Calculated properties

r2SCAN meta-GGA predicts that Hf₃TiIn [Imm2] (ε_[100] = +2%, uniaxial) has a lattice constant a of 3.322 Å, a lattice constant b of 4.049 Å, a lattice constant c of 15.75 Å, a density of 10.95 g/cm³, a mean distance to the nearest neighbour of 2.994 Å and a shortest distance from In to its first shell of neighbours of 3.068 Å.
HSE06 hybrid DFT predicts that Ge₂C [I4̄m2] (remark: without LO-TO splitting) has a top optical phonon of 669 cm⁻¹.